First-principles data

Calculations on neutral V_Ni (site 2 of 2) in Ni4PdSc5 (P4/mmm) (calculated in a cell of 40 atoms) with r2SCAN meta-GGA yield a mean density of states in a window of roughly ±0.4 eV centred on EF of 0.663 states/eV per atom.